Calculated properties

At the HISS+SOC level, ordered In0.5Al0.5As0.5Sb0.5 (Pmm2) (uniaxial [010] strain of -1.2%) shows a mean atomic volume of 28 Å³/atom.

At the PET-MAD-S 1.6 (machine-learned potential) level, O5SSc2Sr3 (P4/mmm) shows a mean atomic volume of 16 Å³/atom.